Simulation summary

Crystal; Space group; Theory; Remark; Formation energy per atom [eV/atom]
trigonal ordered In0.625Ga0.375Te; P3m1, #156; rSCAN; doubtful: it includes the strain energy of another functional's geometry; -0.44